Simulation summary

transition-state theory on rev-vdW-DF2//r2SCAN+rVV10 predicts that the reaction OctSH → C8H17S* + H* (by S-H scission, opening one of the surface's Si-O bonds; OctSH = 1-octanethiol) on methylated a-SiO2 slab modeling SiOCH, bearing 2.8 Si-CH3 groups and 1.4 OH groups per nm² (surface cell area 2.90 nm², p = 10 Pa) (remark: this method missed its lab check on sticking probabilities; one patch of a glass that a learned potential made; the product can fall back, so it assumes a further step that takes 1 s; the slab may have a lower form) has a log10 of the site-normalized net reaction rate in s⁻¹ at 150 °C, with competing channels neglected of -12.6, a log10 of the site-normalized net reaction rate in s⁻¹ at 250 °C, with competing channels neglected of -13.2, a log10 of the site-normalized net reaction rate in s⁻¹ at 350 °C, with competing channels neglected of -13.5 and a log10 of the site-normalized net reaction rate in s⁻¹ at 450 °C, with competing channels neglected of -13.8.